First-principles data

* Tl4PbU3O12 [Im-3m]: r2SCAN net magnetic moment μ 0.00 μ_B/atom